compound, system, method, remark, "BE (positive if bound) vs. 2 separate interstitial H 6.0 Å into a-InGaZnO₄, EF at the a-InGaZnO₄ gap centre [eV]"
an O vacancy with added 2 H near the interface of amorphous SiO2 on amorphous InGaZnO4, 2.2 Å into the amorphous InGaZnO4 from interface 1, HSE06, "one site in one model; a lower structure may be missing; the passivant doesn't stay bonded at the defect; binding against interstitial H probably comes from the glass's unlike sites, not an attraction; includes a wider rearrangement of the stack; an unsure charge correction; not checked against measurements", 0.37